zinc-blende SiGe in F-43m, P on Ge's site next to interstitial O, an ordered alloy, charge -1, C2v symmetry | HSE06 at r2SCAN's lattice | mean distance from O to 2 Si neighbours (for the defect's O, 64-site cell, one k-point): 1.722 Å | mean distance from P to 2 Si neighbours (for the defect's P, 64-site cell, one k-point): 2.284 Å